Within r2SCAN, a Ti-for-Mo substitution (Ti_Mo) in CoMo2RuTa4 (space group #166) (sublattice concentration 1/8) is found to have a density of states within about 0.4 eV of the Fermi energy of 0.463 states/eV per atom, a spin polarisation in the vicinity of the Fermi level of 11.73 %, a total spin magnetic moment of the cell of 7.063 Bohr magnetons and a largest on-site spin moment of 1.586 Bohr magnetons. A Si-for-Ga substitution (Si_Ga) (site 2 of 3) in As2Ga3In3N4 (space group #156) (sublattice concentration 1/9) was studied in PBEsol, where its density of states within about 0.4 eV of the Fermi energy equals 0.162 states/eV per atom. Within HSE06, a Si-for-Ti substitution (Si_Ti) in δ′-dititanium nitride (2.78% Si-doped) is found to have a density of states within about 0.4 eV of the Fermi energy of 0.312 states/eV per atom. MoTa24W11 (space group #8) was studied in r2SCAN+SOC, where its density of states within about 0.4 eV of the Fermi energy equals 0.940 states/eV per atom. Within HSE06, a Pb-for-Pd substitution (Pb_Pd) (11-fold site) in Fe2P-type GePd2 (16.7% Pb-doped) is found to have a density of states within about 0.4 eV of the Fermi energy of 0.282 states/eV per atom. Within r2SCAN, CGaTa2 (space group #160) is found to have a density of states within about 0.4 eV of the Fermi energy of 0.299 states/eV per atom. A Cl-for-Se substitution (Cl_Se) (next to 5 Ag and 1 Te) in Ag4Se5Te (space group #87) (sublattice concentration 1/15) was studied in r2SCAN+SOC, where its density of states within about 0.4 eV of the Fermi energy equals 0.431 states/eV per atom. Al4CoPtRu2 (space group #65) was studied in BEEF-vdW, where its density of states within about 0.4 eV of the Fermi energy equals 0.437 states/eV per atom, its spin polarisation in the vicinity of the Fermi level equals 0.36 % and its largest on-site spin moment equals 0.307 Bohr magnetons. Within r2SCAN+SOC, AgAu3Sn3 (space group #148) is found to have a density of states within about 0.4 eV of the Fermi energy of 0.342 states/eV per atom. Ga substituting for In in TiAl3-type Pd3In (space group I4/mmm) (1 in 8) was studied in PBEsol (remark: doubtful: the average over energy may be far from the value at the Fermi level itself, and can even change the other way), where its density of states within about 0.4 eV of the Fermi energy equals 0.581 states/eV per atom. A Si-for-Sb substitution (Si_Sb) in Bi2SbSr4 (space group #122) (sublattice concentration 1/4) was studied in rev-vdW-DF2, where its density of states within about 0.4 eV of the Fermi energy equals 0.731 states/eV per atom. Within PBEsol, Ir substituting for Pt (site 2 of 5) in CrPt12Sn3 (space group P4/mmm) (1 in 24) is found to have a density of states within about 0.4 eV of the Fermi energy of 0.686 states/eV per atom, a spin polarisation in the vicinity of the Fermi level of 38.80 %, a total spin magnetic moment of the cell of 5.458 Bohr magnetons and a largest on-site spin moment of 2.766 Bohr magnetons. A Sn-for-Bi substitution (Sn_Bi) in BiP2Sr4 (space group #122) (12.5% Sn-doped) was studied in PBEsol, where its density of states within about 0.4 eV of the Fermi energy equals 0.693 states/eV per atom. Within PBEsol, the neutral Sn vacancy (V_Sn) (8-fold site) in Ga2In5Sn4 (space group #12) (33-atom host supercell) is found to have a density of states within about 0.4 eV of the Fermi energy of 0.472 states/eV per atom. MoN6W5 (space group #156) was studied in HSE06, where its density of states within about 0.4 eV of the Fermi energy equals 0.548 states/eV per atom. AlNbNiRu (space group #119) was studied in SOGGA, where its density of states within about 0.4 eV of the Fermi energy equals 0.704 states/eV per atom. Within LDA, a neutral native Y interstitial (Y_i) in AlS3Y4 (space group #65) (32-atom host supercell) is found to have a density of states within about 0.4 eV of the Fermi energy of 0.442 states/eV per atom. Within MS-B86bl, neutral H in an interstitial position (H_i) in In3Pd2PtY3 (space group #157) (27-atom host supercell) is found to have a density of states within about 0.4 eV of the Fermi energy of 0.584 states/eV per atom. Within HSE12s, a Si-for-Al substitution (Si_Al) (4-fold site) in Al3Cu4GaY2 (space group #21) (sublattice concentration 1/9) is found to have a density of states within about 0.4 eV of the Fermi energy of 0.399 states/eV per atom. Within HSE06, a Cd-for-Sn substitution (Cd_Sn) in AgSnZnZr (space group #47) (sublattice concentration 1/8) is found to have a density of states within about 0.4 eV of the Fermi energy of 0.315 states/eV per atom. Within vdW-DF-cx, D024 Pd3Ti (space group #194) is found to have a density of states within about 0.4 eV of the Fermi energy of 0.527 states/eV per atom. TaVGe (space group Imma) was studied in BEEF-vdW, where its density of states within about 0.4 eV of the Fermi energy equals 0.759 states/eV per atom. Within PBEsol, Ti substituting for Nb in Nb2Mo2C3 (space group C2/m) (1 in 8) is found to have a density of states within about 0.4 eV of the Fermi energy of 0.404 states/eV per atom. K4CuP2 (space group R-3m) was studied in r2SCAN, where its density of states within about 0.4 eV of the Fermi energy equals 0.412 states/eV per atom, its spin polarisation in the vicinity of the Fermi level equals -60.84 % and its largest on-site spin moment equals 0.173 Bohr magnetons. BiPd2Te3 (space group #164) was studied in HSE06, where its density of states within about 0.4 eV of the Fermi energy equals 0.406 states/eV per atom. A Se-for-Te substitution (Se_Te) in kotulskite (palladium monotelluride) (space group #194) (sublattice concentration 1/16) was studied in r2SCAN, where its density of states within about 0.4 eV of the Fermi energy equals 0.498 states/eV per atom. A Co-for-Pd substitution (Co_Pd) (site 1 of 3) in As3InPd4Sr2 (space group #21) (sublattice concentration 1/12) was studied in r2SCAN+rVV10, where its density of states within about 0.4 eV of the Fermi energy equals 0.496 states/eV per atom, its spin polarisation in the vicinity of the Fermi level equals -1.42 %, its total spin magnetic moment of the cell equals 2.011 Bohr magnetons and its largest on-site spin moment equals 1.823 Bohr magnetons. A Ga-for-Si substitution (Ga_Si) (site 3 of 5) in GeSi5Sn6 (space group #6) (sublattice concentration 1/10) was studied in r2SCAN, where its density of states within about 0.4 eV of the Fermi energy equals 0.157 states/eV per atom. RuTi2 (space group #123) was studied in OFR2, where its density of states within about 0.4 eV of the Fermi energy equals 0.822 states/eV per atom. Within LDA, an In-for-Ga substitution (In_Ga) in GaLa2Ni2 (space group #15) (sublattice concentration 1/6) is found to have a density of states within about 0.4 eV of the Fermi energy of 0.780 states/eV per atom. Within HSE06, Pd3Ta (space group #11) is found to have a density of states within about 0.4 eV of the Fermi energy of 0.326 states/eV per atom. Within r2SCAN, P substituting for As in LaPtAs (space group P63/mmc) (1 in 12) is found to have a density of states within about 0.4 eV of the Fermi energy of 0.310 states/eV per atom.